PBEsol gives In3AlAs4 in R3m a density of 5.191 g/cm³, a mean distance to the nearest neighbour of 2.564 Å, a lattice constant a of 4.234 Å, a lattice constant c of 41.49 Å and a mean distance from the As site to its first shell of neighbours of 2.590 Å. PBE gives MnCo3 in P2/m, #10 a density of 8.321 g/cm³, a mean distance to the nearest neighbour of 2.449 Å, a lattice constant a of 2.483 Å, a lattice constant b of 4.027 Å, a lattice constant c of 4.697 Å and a β of the conventional cell of 100.1 °. PBEsol predicts that NiLi in Pm-3m, #221 has a density of 5.101 g/cm³, a mean distance to the nearest neighbour of 2.403 Å, a lattice constant a of 2.775 Å and a mean distance from the Li site to its 8 nearest neighbours of 2.403 Å. PBEsol gives C15 TiCo2 in Fd-3m, #227 (+1.5% uniaxial strain along [001]) a density of 7.743 g/cm³, a mean distance to the nearest neighbour of 2.444 Å, a shortest distance from Co to its first shell of neighbours of 2.310 Å, a longest distance from Co to its first shell of neighbours of 2.333 Å and a mean transverse strain of -0.459 %.